Calculations on ScY (#187) (-1.2% biaxial strain in the (0001) plane) with PBEsol yield a lowest zone-centre optic mode frequency (negative when imaginary) of 110.2 cm-1.
With PBEsol, we obtain for alpha-quartz SiO2 (P3221) (-1% biaxial strain in the (0001) plane) a lowest zone-centre optic mode frequency (negative when imaginary) of 125.3 cm-1.